First-principles data

formula; space group; system; method; remark; DOS near EF (about ±0.4 eV) [states/eV per atom]
trigonal Se₂TaTe₂W; P3m1; (0001) plane strained biaxially by +1.5%; PBEsol; doubtful; 0.438